Computed values

Ti₂InAl (P4/mmm) by PBEsol => θD^el 434.9 K
RhCu₂ (Cmcm) by PBEsol => θD^el 353.0 K
AuCuS (Cmcm) by optPBE-vdW => θD^el 176.9 K
HMnOI (Cmc2₁) by SevenNet-l3i5 (machine-learned potential) => θD^el 230.8 K
Nb₆V₅Ni (Immm) by r2SCAN => θD^el 270.4 K
CaScS₂ (R3̄m) by PBEsol => θD^el 515.3 K
AsNO (Cc) by HSE06 => θD^el 377.3 K
SnGe (P2₁) by LDA => θD^el 265.6 K